{"formula": "an adlayer of CH3 on Al/Co-terminated CoAl(110)", "case": "0.91 nm² cell", "xc": "rev-vdW-DF2", "remark": "not checked against measurements; a forced packing, past saturation", "integral adsorption energy per adsorbate at 13.2 nm⁻² (negative if bound) [eV]": -1.11}